Relaxed structures from a DFT study of In on Al's site near the interface of amorphous Al2O3 on amorphous InGa3Zn2O8

They can include metastable forms and reference structures, such as a clean host or a free molecule. Learned potentials proposed many of the starting structures, and made any amorphous part.

A periodic cell (Al51Ga30In11O158Zn20, charge +2), relaxed in HSE06:
270
Lattice="11 0 0 0 11 0 0 0 25.3497" pbc="T T T"
O 5.38 6.721 0.041
Ga 8.376 3.847 0.139
In 6.844 8.341 0.101
O 8.216 9.796 0.093
In 2.394 3.762 0.271
O 0.413 9.988 0.268
Zn 3.624 0.746 0.697
Zn 7.951 0.684 0.914
Ga 5.333 4.906 0.942
Ga 3.144 7.103 1.015
Ga 9.749 9.23 0.951
O 8.919 5.394 1.122
O 5.773 3.092 1.191
O 3.515 5.294 1.212
In 10.898 6.211 1.324
O 1.412 7.758 1.258
O 8.888 2.738 1.557
Zn 10.864 2.933 1.615
O 0.346 1.072 1.708
O 2.957 2.336 1.686
O 3.357 10.185 1.763
Zn 1.524 9.769 1.896
O 6.41 0.387 2.142
O 6.994 8.094 2.32
O 9.119 10.593 2.262
O 9.757 7.86 2.372
O 0.487 4.506 2.465
O 5.923 5.592 2.621
Zn 8.185 6.415 2.645
O 3.911 7.729 2.591
Ga 6.059 2.076 2.665
Ga 10.435 0.455 3.213
Zn 8.672 3.725 3.219
Ga 5.56 7.367 3.281
In 7.374 10.002 3.368
Ga 2.848 2.074 3.469
Ga 3.914 9.967 3.463
O 0.47 9.868 3.608
O 4.674 2.583 3.848
O 7.331 2.478 3.916
Zn 4.788 4.651 3.901
O 0.914 6.766 3.862
Ga 10.698 8.131 3.962
Ga 1.237 4.84 4.104
O 2.957 0.411 4.183
O 8.537 5.327 4.216
Zn 2.76 7.174 4.204
O 5.534 9.549 4.213
O 10.032 1.837 4.365
O 1.798 3.013 4.584
O 3.101 5.294 4.636
O 3.095 8.911 4.924
O 8.567 10.65 4.957
O 5.338 7.17 5.102
Ga 8.281 1.511 5.21
Zn 1.723 10.318 5.16
Ga 5.432 2.479 5.589
O 5.864 4.278 5.581
O 9.976 8.035 5.61
O 0.488 4.721 5.828
Ga 4.738 8.784 5.946
Zn 10.618 2.964 5.95
O 6.587 1.147 6.057
In 7.744 5.026 6.174
Zn 4.747 5.877 6.407
O 8.678 2.873 6.496
In 2.388 3.875 6.553
Zn 10.717 6.367 6.601
O 4.003 2.461 6.746
In 9.047 9.548 6.703
O 0.646 10.29 6.691
O 4.535 10.414 6.884
O 7.009 9.146 7.151
O 9.143 5.727 7.429
Ga 6.285 10.824 7.368
O 0.913 2.509 7.467
O 1.303 7.086 7.458
O 6.269 5.99 7.638
O 3.577 5.106 7.724
O 4.232 8.013 7.693
Zn 1.447 0.647 7.767
Ga 0.848 8.773 7.807
O 8.792 0.241 8.062
Ga 4.402 1.926 8.452
In 8.006 2.226 8.489
O 10.088 8.866 8.453
Ga 3.846 9.773 8.569
O 6.09 1.179 8.668
Zn 2.838 6.708 8.702
O 3.128 0.699 8.834
In 6.149 7.803 8.778
Ga 5.429 4.83 8.956
O 2.068 9.445 8.955
O 7.098 3.997 9.098
Zn 8.755 5.136 9.214
Ga 0.348 2.747 9.262
O 9.618 3.212 9.516
O 5.463 9.715 9.539
O 4.455 3.301 9.647
O 0.25 0.855 9.662
O 1.605 3.961 9.835
Ga 9.572 10.939 9.762
O 7.766 7.294 9.947
Ga 9.478 7.911 9.904
O 4.838 6.306 9.951
O 10.07 6.239 10.307
Zn 1.941 0.033 10.358
Zn 6.252 0.243 10.55
O 8.192 1.005 10.54
O 2.123 6.913 10.638
Ga 3.063 3.35 10.845
O 9.776 9.476 10.96
In 0.727 5.423 11.153
O 2.975 9.811 11.382
O 2.418 1.754 11.524
In 9.105 2.583 11.662
Zn 7.813 6.3 11.743
Ga 4.413 6.362 11.76
Ga 2.2 8.282 11.911
O 10.959 3.529 11.954
O 3.557 4.66 12.05
O 5.309 1.015 12.068
O 8.211 4.453 12.168
O 6.056 6.911 12.397
Zn 3.671 0.146 12.577
O 10.29 1.118 12.832
Ga 1.077 1.557 12.838
Ga 9.844 9.082 12.803
O 8.479 7.842 12.932
O 3.479 7.445 12.995
O 0.618 8.304 12.981
O 0.61 5.62 13.26
Ga 6.176 1.857 13.415
Ga 6.725 8.237 13.532
O 1.955 0.084 13.551
O 8.021 2.103 13.621
O 5.992 3.664 13.694
Al 0.031 4.035 13.667
Zn 4.121 4.147 13.789
O 6.555 10.027 13.792
Al 7.823 4.075 13.852
O 1.272 2.867 14.092
Al 0.707 7.024 14.251
O 9.716 10.028 14.371
Ga 9.442 0.956 14.577
O 9.551 4.019 14.615
O 7.51 5.585 14.82
Al 3.731 7.473 14.836
O 4.221 5.695 15.05
O 5.524 1.357 15.124
O 5.794 7.602 15.097
O 3.339 9.279 15.087
Al 1.98 10.459 15.174
O 2.083 6.748 15.261
O 10.329 7.262 15.285
Al 6.489 10.843 15.321
O 3.303 3.418 15.517
Al 5.894 5.778 15.648
Al 8.786 6.472 15.754
Al 9.954 8.98 15.822
O 8.093 0.352 15.913
O 10.551 1.89 15.904
Al 1.451 2.496 15.867
Al 2.562 5.107 15.907
O 2.288 0.937 16.069
O 8.307 8.215 16.09
O 0.643 9.644 16.077
Al 4.814 2.693 16.176
O 0.865 4.26 16.19
Al 9.898 3.567 16.421
O 5.86 4.114 16.511
O 5.748 9.808 16.518
Al 6.618 8.22 16.713
Al 4.078 9.357 16.704
O 8.179 2.857 16.958
O 9.067 5.175 16.961
O 4.102 7.647 16.991
O 6.763 6.374 17.186
Al 7.399 4.396 17.37
Al 8.088 1.197 17.478
O 2.708 5.312 17.643
O 4.37 1.916 17.657
O 2.931 10.159 17.659
O 1.611 2.504 17.836
Al 1.151 9.584 17.818
Al 2.735 0.991 17.927
Al 2.97 6.981 18.16
O 6.641 0.629 18.338
O 10.371 3.442 18.283
Al 1.278 4.322 18.261
O 1.486 7.916 18.262
O 10.311 9.09 18.273
O 6.943 8.558 18.435
O 9.44 0.784 18.547
O 0.989 0.182 18.642
Al 0.013 1.786 18.612
O 0.23 5.687 18.753
Al 7.358 6.862 18.903
Al 9.554 5.031 19.021
Al 10.843 7.423 19.019
O 7.599 4.735 19.104
O 9.086 6.833 19.11
Al 5.201 1.556 19.191
Al 6.492 10.081 19.343
Al 9.533 10.219 19.43
O 3.49 0.903 19.675
O 3.621 6.814 19.776
O 4.903 9.327 19.778
O 2.081 4.197 20.028
O 5.976 2.94 20.141
O 6.112 6.466 20.103
O 0.584 1.879 20.319
O 8.009 9.965 20.294
Al 1.102 0.122 20.513
Al 6.253 4.726 20.498
O 5.801 0.473 20.611
O 2.234 9.694 20.644
O 0.24 7.501 20.748
Al 5.024 7.796 20.704
Al 3.895 10.471 20.689
O 9.789 4.733 20.807
Al 3.062 5.489 20.767
O 10.523 10.363 20.843
Al 1.477 3.037 21.226
Al 6.596 1.82 21.439
O 4.519 4.743 21.509
Al 0.189 5.795 21.533
Al 1.818 8.108 21.562
O 8.294 2.222 21.933
O 1.938 6.245 21.863
O 6.306 8.395 21.9
O 7.255 4.856 22.05
O 3.712 8.075 21.978
Al 7.67 9.443 21.959
Al 8.838 3.965 22.074
O 2.855 2.444 22.237
O 1.166 0.355 22.312
O 0.636 4.026 22.368
O 4.033 10.882 22.509
Al 10.747 10.169 22.618
Al 4.247 3.426 22.661
O 9.219 9.015 22.732
O 5.71 2.453 22.829
O 7.173 -0.001 22.88
Al 2.627 0.843 23.039
O 10.311 6.066 23.053
O 0.915 8.808 23.076
Al 8.487 1.194 23.423
Al 6.828 5.729 23.523
Al 9.485 7.48 23.591
Al 4.272 8.103 23.59
Al 5.475 10.844 23.582
O 9.283 3.872 23.834
O 10.067 0.498 23.855
Al 0.006 4.391 23.942
O 5.194 6.522 23.96
O 7.843 7.018 24.091
O 4.158 3.614 24.423
O 5.345 9.265 24.358
O 2.19 0.779 24.705
Al 5.814 2.597 24.714
O 2.911 7.942 24.697
O 7.625 1.952 24.777
O 6.679 4.474 24.796
Al 1.114 8.404 24.812
O 5.132 0.955 24.876
O 0.474 2.786 25.022
O 0.993 5.286 25.104
O 10.355 7.793 25.097
Al 0.466 0.889 25.168

A periodic cell (Al51Ga30In11O158Zn20, charge -1, net moment 1 μB), relaxed in HSE06:
270
Lattice="11 0 0 0 11 0 0 0 25.3497" pbc="T T T"
In 6.679 8.254 0.076
O 8.126 9.65 0.081
Ga 8.32 3.926 0.177
O 0.365 9.902 0.261
In 2.446 3.782 0.376
Zn 3.624 0.657 0.656
O 5.269 6.945 0.658
Zn 7.796 0.516 0.806
Ga 9.693 9.149 0.917
Ga 5.383 5.057 0.976
Ga 3.332 7.159 1.001
O 8.902 5.46 1.15
O 5.742 3.134 1.188
In 10.93 6.167 1.246
O 1.467 7.685 1.204
O 3.519 5.283 1.305
O 8.886 2.828 1.582
O 0.316 0.998 1.718
O 2.959 2.239 1.673
Zn 10.836 2.861 1.677
O 3.332 10.106 1.734
Zn 1.503 9.638 1.883
O 6.356 0.364 2.136
O 9.049 10.544 2.213
O 9.819 7.821 2.329
O 0.606 4.46 2.38
Ga 6.036 2.074 2.627
O 7.039 8.079 2.556
Zn 8.241 6.476 2.711
O 5.958 5.465 2.772
O 3.847 7.771 2.764
Ga 10.369 0.368 3.191
Zn 8.581 3.773 3.218
Ga 5.544 7.243 3.251
In 7.306 9.993 3.424
Ga 2.828 1.994 3.457
Ga 3.859 9.849 3.455
O 0.438 9.805 3.593
O 4.654 2.519 3.861
O 7.298 2.459 3.915
Zn 4.731 4.565 3.926
O 0.914 6.714 3.88
Ga 10.695 8.076 3.957
O 2.88 0.329 4.138
Ga 1.239 4.801 4.074
O 10.045 1.791 4.335
O 8.6 5.339 4.259
Zn 2.741 7.141 4.321
O 5.458 9.729 4.34
O 1.79 2.972 4.56
O 3.087 5.242 4.709
O 8.588 10.645 4.949
O 3.021 8.892 5.038
O 5.312 7.217 5.113
Ga 8.305 1.514 5.188
Zn 1.648 10.298 5.154
Ga 5.455 2.451 5.585
O 5.876 4.253 5.619
O 10.003 8.014 5.624
O 0.502 4.694 5.813
Zn 10.669 2.915 5.901
Ga 4.706 8.828 5.948
O 6.637 1.158 6.096
In 7.778 5.01 6.19
Zn 4.804 5.891 6.396
O 8.72 2.877 6.477
In 2.427 3.882 6.53
Zn 10.741 6.338 6.592
O 4.014 2.432 6.745
In 9.104 9.566 6.709
O 0.612 10.28 6.723
O 4.563 10.429 6.96
O 7.074 9.158 7.213
Ga 6.328 10.826 7.376
O 0.944 2.497 7.46
O 9.175 5.722 7.461
O 1.318 7.058 7.493
O 6.311 6.004 7.648
O 3.642 5.099 7.735
O 4.251 8.023 7.73
Zn 1.486 0.637 7.754
Ga 0.862 8.752 7.824
O 8.828 0.258 8.085
Ga 4.422 1.909 8.453
In 8.025 2.235 8.467
O 10.111 8.867 8.497
Ga 3.875 9.766 8.621
O 6.112 1.165 8.696
Zn 2.888 6.711 8.699
In 6.184 7.815 8.778
O 3.136 0.702 8.869
Ga 5.431 4.829 8.934
O 2.081 9.442 8.964
O 7.107 3.996 9.106
Ga 0.36 2.745 9.238
Zn 8.765 5.137 9.232
O 9.634 3.216 9.533
O 5.468 9.686 9.624
O 0.257 0.866 9.699
O 4.473 3.29 9.654
O 1.609 3.961 9.85
Ga 9.585 10.937 9.788
Ga 9.498 7.917 9.943
O 4.855 6.303 9.958
O 7.783 7.303 9.982
Zn 1.925 0.021 10.355
O 10.074 6.24 10.363
Zn 6.286 0.234 10.562
O 8.207 0.996 10.579
O 2.147 6.914 10.669
Ga 3.079 3.352 10.839
O 9.793 9.477 11.014
In 0.746 5.422 11.172
O 2.968 9.819 11.395
O 2.442 1.762 11.542
In 9.123 2.587 11.662
Zn 7.827 6.306 11.752
Ga 4.42 6.377 11.756
Ga 2.204 8.29 11.932
O 10.971 3.535 11.993
O 5.328 1.028 12.076
O 3.564 4.668 12.053
O 8.22 4.457 12.177
O 6.066 6.914 12.414
Zn 3.676 0.182 12.549
Ga 1.084 1.565 12.833
O 10.302 1.107 12.856
Ga 9.855 9.093 12.863
O 3.502 7.465 13.006
O 8.498 7.836 12.982
O 0.634 8.319 13.021
O 0.618 5.641 13.294
Ga 6.197 1.862 13.42
Ga 6.739 8.241 13.545
O 1.977 0.099 13.553
O 8.037 2.114 13.638
O 6.005 3.67 13.703
Al 0.058 4.049 13.702
Zn 4.136 4.156 13.783
O 6.58 10.035 13.796
Al 7.835 4.082 13.856
O 1.299 2.866 14.089
Al 0.715 7.046 14.292
O 9.731 10.024 14.447
Ga 9.462 0.947 14.596
O 9.559 4.027 14.621
O 7.52 5.602 14.813
Al 3.758 7.498 14.841
O 4.233 5.71 15.045
O 5.537 1.362 15.13
O 5.798 7.615 15.105
O 3.392 9.303 15.102
Al 2.038 10.486 15.172
O 2.11 6.779 15.275
Al 6.503 10.846 15.326
O 10.353 7.282 15.35
O 3.328 3.436 15.513
Al 5.905 5.796 15.643
Al 8.789 6.5 15.755
O 8.095 0.378 15.918
O 10.57 1.907 15.91
Al 1.483 2.521 15.86
Al 2.588 5.129 15.902
Al 9.988 9 15.951
O 2.331 0.973 16.061
O 0.896 4.285 16.138
O 8.307 8.226 16.105
O 0.711 9.665 16.054
Al 4.832 2.704 16.176
Al 9.882 3.571 16.41
O 5.867 4.131 16.497
O 5.777 9.807 16.521
Al 6.634 8.224 16.747
Al 4.113 9.367 16.736
O 9.051 5.184 16.944
O 8.167 2.874 16.965
O 4.112 7.657 17.01
O 6.755 6.385 17.183
Al 7.389 4.421 17.374
Al 8.061 1.214 17.485
O 2.72 5.323 17.641
O 2.959 10.206 17.642
O 4.402 1.952 17.67
O 1.637 2.539 17.817
Al 1.209 9.629 17.785
Al 2.776 1.034 17.928
O 10.283 9.122 18.115
O 10.395 3.468 18.226
Al 1.255 4.356 18.229
Al 2.963 6.995 18.166
O 1.495 7.962 18.228
O 6.633 0.614 18.326
O 9.458 0.819 18.492
O 6.935 8.549 18.47
O 0.984 0.21 18.598
Al 0.023 1.812 18.558
O 0.201 5.749 18.561
Al 7.342 6.848 18.941
Al 10.847 7.444 18.95
Al 9.559 5.074 18.956
O 7.601 4.8 19.088
O 9.087 6.88 19.087
Al 5.24 1.555 19.213
Al 6.476 10.071 19.405
Al 9.556 10.252 19.351
O 3.507 0.926 19.666
O 4.828 9.355 19.671
O 3.56 6.833 19.796
O 1.938 4.274 20.031
O 6.068 2.925 20.112
O 6.06 6.461 20.103
O 8.065 10.069 20.232
O 0.563 1.893 20.27
Al 1.076 0.15 20.483
Al 6.232 4.715 20.526
O 5.842 0.483 20.616
O 2.182 9.735 20.569
O 9.874 4.715 20.677
O 0.295 7.494 20.662
Al 5.007 7.84 20.689
Al 3.852 10.453 20.674
Al 3.022 5.494 20.781
O 10.531 10.331 20.781
Al 1.396 3.063 21.216
O 4.446 4.59 21.336
Al 6.665 1.845 21.469
Al 0.155 5.828 21.517
Al 1.829 8.146 21.528
O 6.34 8.615 21.642
O 1.908 6.248 21.913
O 3.67 8.248 21.905
Al 7.71 9.577 21.905
O 8.346 2.345 21.968
O 7.276 4.88 22.027
Al 8.955 4.22 22.134
O 2.766 2.478 22.236
O 1.116 0.383 22.275
O 0.509 3.99 22.387
O 4.004 10.974 22.442
Al 4.21 3.423 22.642
Al 10.727 10.169 22.592
O 9.203 9.05 22.707
O 7.193 0.103 22.848
O 5.702 2.494 22.816
O 9.928 6.048 22.768
Al 2.582 0.854 23.02
O 0.904 8.816 23.028
O 5.097 6.408 23.289
Al 8.52 1.329 23.439
Al 6.654 5.776 23.446
Al 9.348 7.47 23.545
Al 4.274 7.897 23.509
Al 5.446 10.818 23.505
O 10.049 0.491 23.865
O 9.312 3.819 23.926
Al 0.066 4.019 24.05
O 7.728 7.027 24.064
O 5.308 9.208 24.181
O 4.093 3.538 24.405
O 2.899 7.874 24.627
O 2.172 0.628 24.68
Al 5.764 2.609 24.723
O 5.144 0.914 24.844
O 7.595 1.96 24.82
O 6.634 4.549 24.812
Al 1.13 8.34 24.759
O 0.949 5.165 25.024
O 10.358 7.708 24.995
O 0.535 2.628 25.069
Al 0.466 0.771 25.208
